First-principles data

Within HSE06, a Mg–In defect pair (MgGa–InGa) in β-gallium sesquioxide (charge +1, spin 1, on the Ga site with 6 O at a mean 2.00 Å and the Ga site with 6 O at a mean 2.00 Å, about C1 symmetry, nucleus: Ga with 4 O at 1.81 to 1.92 Å, 1.92 Å from the atom with the most spin) (remark: the isotropic part lacks core polarization) is found to have an A_iso(⁶⁹Ga) of -39.0 MHz and a b(⁶⁹Ga) (axial hf term, A∥ = a + 2b) of 1.05 MHz.
Within DD-PBE0 on HSE06 geometries, a Si–Ga defect pair (SiAs–GaAs) in zinc-blende gallium monoarsenide in F-43m, cubic (charge 0, spin 1/2, about C1 symmetry, nucleus: Ga with 3 As at 2.42 to 2.49 Å and 1 Ga at 2.50 Å, 2.5 Å from the atom with the most spin) (remark: sensitive to the k-mesh; the isotropic part lacks core polarization) is found to have an A_iso(⁶⁹Ga) of 154 MHz and a b(⁶⁹Ga) (axial hf term, A∥ = a + 2b) of 27.9 MHz.
Within r2SCAN on HSE06 geometries, a F–B defect pair (F_i–B_Ga) in wurtzite gallium mononitride (charge 0, spin 1/2, about Cs symmetry, nucleus: Ga with 4 N at 1.90 to 1.94 Å, 1.9 Å from the atom with the most spin, mean of 2 alike) (remark: the isotropic part lacks core polarization; in a test radical the isotropic part was over 25% off the all-electron value) is found to have an A_iso(⁶⁹Ga) of -60.0 MHz and a b(⁶⁹Ga) (axial hf term, A∥ = a + 2b) of 1.23 MHz.
Within HSE06, Mn on Ga's site in zinc-blende GaP in F-43m (charge 0, spin 2, about C3v symmetry, nucleus: Ga with 4 P at 2.33 to 2.36 Å, 3.9 Å from the atom with the most spin, mean of 6 alike) (remark: the isotropic part lacks core polarization) is found to have an A_iso(⁶⁹Ga) of 16.7 MHz and a b(⁶⁹Ga) (axial hf term, A∥ = a + 2b) of 0.88 MHz.